Calculated properties

## 2H-WTe2 in P63/mmc, sheet, 1 layer
optB88-vdW results
conduction-band effective mass: 0.33 m0

## TaSi4C5 in P3m1
DFT-PBE results
density of electronic states g(E) within roughly 0.4 eV on either side of the Fermi level: 0.220 states/eV per atom

## CdZnAsI in R3m, (11-20) surface, 8.9 Å film
DFT-PBEsol results
mean nearest-neighbor separation: 2.489 Å
extent of the slab's atomic coordinates along the surface normal: 7.693 Å
shortest interatomic distance d_min: 2.326 Å

## SrLaCuO4 in I4mm, N_{O} (next to 1 Cu and 1 La), 25% N
DFT-PBE results
density of electronic states g(E) within roughly 0.4 eV on either side of the Fermi level: 0.492 states/eV per atom

## Hg3Se2Te in Imm2, (010) face, 13.6 Å film
DFT-PBE results
E_vac − E_CBM: 5.0 eV

## Mg3Zn2O5 in C2/m, (100) surface, 12.9 Å film
DFT-r2SCAN results
mean nearest-neighbor separation: 2.001 Å
extent of the slab's atomic coordinates along the surface normal: 11.81 Å
shortest interatomic distance d_min: 1.876 Å

## InAlNSb in P3m1, (11-20) surface, 3.9 Å film
DFT-r2SCAN results
calculated bandgap energy: 1.9 eV

## hexagonal tungsten carbide in P-6m2, P_{C}, 1 in 18
DFT-PBEsol results
ΔE_sub: 0.9 eV